{"formula": "CoNi₃", "sg": "P6₃/mmc", "xc": "DFT-PBEsol", "formation energy [eV per atom]": 0.02}
{"formula": "rutile tin dioxide", "case": "under biaxial strain of -1% in the (001) plane", "experiment": "unstrained SnO2 (P42/mnm): band gap = 3.5 eV (approximate)", "xc": "GW (G0W0 from PBE)", "theoretical band gap [eV]": 1.87}
{"formula": "Na₆CTe", "sg": "P-6m2", "xc": "optB88-vdW", "volume [Å³ per atom]": 25.3}
{"formula": "Li₂VSe₂", "sg": "P-4m2", "case": "collinear AFM, moments changing sign from one (110) plane to the next", "xc": "hybrid DFT (HSE06)", "largest spin moment on one atom [μB]": 2.452}